Simulation summary

rev-vdW-DF2 predicts that cyclo[CH2CH2CH2CHCH]* → cyclo[CH2CH2CHCHCH]* + H* on Al/Ru-terminated RuAl(110) (remark: not checked against measurements) has a reaction energy for separately adsorbed reactants and products of -0.29 eV.
rev-vdW-DF2 predicts that the reaction Al(C2H5)(dmap)* → Al(dmap)* + C2H5* on Al-terminated NiAl(100) (dmap: 1-dimethylamino-2-propoxide) (remark: this method puts whole depositions too far uphill) has a reaction energy for separately adsorbed reactants and products of -0.28 eV.
rev-vdW-DF2 gives the elementary reaction MoF6(ads) + SiH3(ads) → MoF5(ads) + SiH3F(ads) on Mo/Si-terminated tetr-MoSi2(110) (remark: this method puts whole depositions too far uphill) a reaction energy for separately adsorbed reactants and products of -2.18 eV.
RPBE//rev-vdW-DF2 gives the elementary step HCOOH* → HCOO* + H* on the Ir(111) surface precovered by 2.5 Me-amd nm⁻² (1.61 nm² cell, Me-amd: N,N'-dimethylacetamidinate) (remark: not checked against measurements) a reaction energy for separately adsorbed reactants and products of 0.09 eV.